Interstitial He diffusion in AlSc (Pm-3m) (at the highest saddle for diffusion in three dimensions, He next to 1 Sc and 1 Al) was studied in DFT-r2SCAN, where its minimum He-Sc distance equals 1.78 Å, its minimum He-Al distance equals 2.27 Å, its distance between the He atom and the closest Sc site of the perfect lattice equals 1.36 Å and its He jump distance equals 2.38 Å.